First-principles data

Calculations on NiNbSi (F4̄3m) with MACE-MPA-0 (machine-learned potential) yield a minimum optical phonon frequency ω_min at the Γ point (imaginary modes negative) of 210.1 cm⁻¹.
Calculations on 2H-WS2 (P63/mmc) with DFT-PBE (remark: doubtful: it includes the strain energy of another functional's geometry) yield a structural energy difference relative to the R3m form of -1.25 meV atom⁻¹.
Calculations on Sn₂Cu₃Au₃ (Amm2) (shear strain of +3.38% between the [001] and [100] directions) with DFT (LDA) (remark: doubtful) yield a distance from Au to its farthest first-shell neighbor of 3.219 Å.
Calculations on Ni₃PtCo₃Fe (Pmm2) with DFT-PBE yield a near-Fermi-level density of states (DOS, window half-width ≈ 0.2 eV) of 0.992 states/eV per atom, a spin polarisation of the electronic states near the Fermi level of -66.42 % and a maximum local spin moment of 2.552 μ_B.